cubic Si (silicon) [Fd-3m], recoiling Si atom, E_PKA = 14.3 eV, one run, T = 0 K, 144 atoms, CN = 4 (Si), initial velocity along [-1 -0.48 0.9], 16° off the PKA→bonded neighbor vector, impact parameter b = 0.7 Å to Si 2.3 Å ahead
functional: RPBE on r2SCAN geometries
remark: not checked against measurements
potential energy over the perfect crystal's (at the trajectory's highest frame): 11.08 eV

SiO2 (silica), recoiling O atom, alpha-quartz lattice, 180-atom simulation box at 0 K, single 17.2 eV recoil event along [1 -0.75 -0.25 0.2] from a site 2-fold coordinated by Si, 66° off head-on with a bonded neighbor, O atom 3.0 Å along and 1.4 Å off the launch line
functional: r2SCAN molecular dynamics
remark: may be off, as a trajectory didn't conserve energy well
potential energy over the perfect crystal's (at 29 fs): 12.51 eV
potential energy over the perfect crystal's (at 41.4 fs): 13.85 eV
potential energy over the perfect crystal's (at 64.2 fs): 11.46 eV
potential energy over the perfect crystal's (at 94.18 fs): 12.41 eV
potential energy over the perfect crystal's (at 138.39 fs): 12.02 eV
potential energy over the perfect crystal's (at 207.98 fs): 11.69 eV

Si3N4 (silicon nitride), recoiling N atom, beta-Si3N4, struck atom on a threefold rotation axis, 3 bonds to Si, box of 182 atoms at 0 K, initial kinetic energy 32.6 eV directed at approx. 3° to [11-20], 22° from the vector to a bonded atom, N atom 4.8 Å ahead and 0.2 Å off the recoil line, single simulation
functional: r2SCAN meta-GGA
remark: not checked against measurements
potential energy over the perfect crystal's (at the trajectory's highest frame): 26.12 eV

cubic GaAs (gallium arsenide) [F-43m], recoiling As atom, E_PKA = 27.1 eV, one run, T = 0 K, 144 atoms, CN = 4 (Ga), initial velocity ≈3° off [110] and 33° off the PKA→bonded neighbor vector, impact parameter b = 0.2 Å to As 4.0 Å ahead
functional: r2SCAN molecular dynamics
potential energy over the perfect crystal's (at 680.54 fs): 15.32 eV
potential energy over the perfect crystal's (at 1018.04 fs): 12.37 eV

hexagonal AlN (aluminum nitride) [P63mc], recoiling N atom, wurtzite, coordinated by 4 Al, 192-atom supercell at 0 K, recoil direction about 3° from [000-1] and 3° from the direction to a bonded neighbor, impact parameter 0.1 Å with the Al atom 1.9 Å ahead, single trajectory at a recoil energy of 117 eV
functional: RPBE on r2SCAN geometries
remark: not checked against measurements
potential energy over the perfect crystal's (at the trajectory's highest frame): 75.96 eV

HfO2 (hafnium oxide), recoiling O atom, monoclinic baddeleyite structure, axes a < b < c, β = 99°, bonded to 3 Hf, 192-atom cell at 0 K, kicked along [-1 -0.35 0.36], 68° from pointing at a bonded neighbour, on a line that passes 0.8 Å from the Hf atom 3.5 Å ahead, one trajectory after a recoil of 35.7 eV
functional: r2SCAN molecular dynamics
potential energy over the perfect crystal's (at 27.79 fs): 21.58 eV
potential energy over the perfect crystal's (at 41.91 fs): 20.83 eV
potential energy over the perfect crystal's (at 62.29 fs): 23.47 eV
potential energy over the perfect crystal's (at 93.77 fs): 20.92 eV
potential energy over the perfect crystal's (at 139.63 fs): 19.41 eV
potential energy over the perfect crystal's (at 211.29 fs): 17.45 eV

cubic MgO (magnesium oxide) [Fm-3m], recoiling O atom, single 67.5 eV recoil event, 6 Mg nearest neighbours, 184-atom supercell at 0 K, initial velocity ~3° from [111] and 53° from the vector to one of those neighbours, aimed to miss the Mg atom 3.6 Å ahead by 0.2 Å
functional: r2SCAN molecular dynamics
potential energy over the perfect crystal's (at 313.99 fs): 21.45 eV

cubic SiGe [F-43m], recoiling Ge atom, E_PKA = 17.2 eV, one run, T = 0 K, 144 atoms, CN = 4 (Si), initial velocity along [0.32 -0.48 1], 26° off the PKA→bonded neighbor vector, impact parameter b = 1.1 Å to Si 2.2 Å ahead
functional: r2SCAN molecular dynamics
potential energy over the perfect crystal's (at 6.35 fs): 1.37 eV
potential energy over the perfect crystal's (at 8.08 fs): 2.23 eV
potential energy over the perfect crystal's (at 11.75 fs): 4.24 eV
potential energy over the perfect crystal's (at 18.13 fs): 5.25 eV
potential energy over the perfect crystal's (at 27.59 fs): 5.40 eV
potential energy over the perfect crystal's (at 40.4 fs): 7.13 eV

Si2N2O (disilicon dinitride oxide), recoiling O atom, sinoite-type, a > b > c, coordinated by 2 Si, 200-atom cell, T = 0 K, initial velocity along [0.31 -1 -0.4], 80° from a bond vector toward a neighbor, aimed to miss the N atom 4.1 Å ahead by 0.8 Å, one run at a recoil energy of 13.1 eV
functional: RPBE on r2SCAN geometries
remark: not checked against measurements
potential energy over the perfect crystal's (at the trajectory's highest frame): 9.89 eV

cubic SiC (silicon carbide) [F-43m], recoiling C atom, 184-atom simulation box at 0 K, individual trajectory at recoil energy 29.7 eV, 4 bonded Si neighbours, impulse along [-0.08 -1 -0.75] at 33° to the direction towards one of them, C atom 3.0 Å forward along the recoil axis and 0.5 Å off it
functional: HSE06 on r2SCAN geometries
remark: not checked against measurements
potential energy over the perfect crystal's (at the trajectory's highest frame): 24.48 eV

Al2O3, recoiling O atom, corundum structure, bonded to 4 Al, 190-atom cell at 0 K, kicked along [-0.2 -0.8 1 -0.17], 61° from pointing at a bonded neighbour, on a line that passes 0.9 Å from the Al atom 3.1 Å ahead, one trajectory after a recoil of 24.8 eV
functional: r2SCAN meta-GGA
remark: not checked against measurements
potential energy over the perfect crystal's (at the trajectory's highest frame): 19.97 eV

cubic Ge (germanium) [Fd-3m], recoiling Ge atom, single 11.9 eV recoil event, 4 Ge nearest neighbours, 144-atom supercell at 0 K, initial velocity ~3° from [111] and 3° from the vector to one of those neighbours, aimed to miss the Ge atom 2.5 Å ahead by 0.1 Å
functional: HSE06 on r2SCAN geometries
remark: not checked against measurements
potential energy over the perfect crystal's (at the trajectory's highest frame): 9.70 eV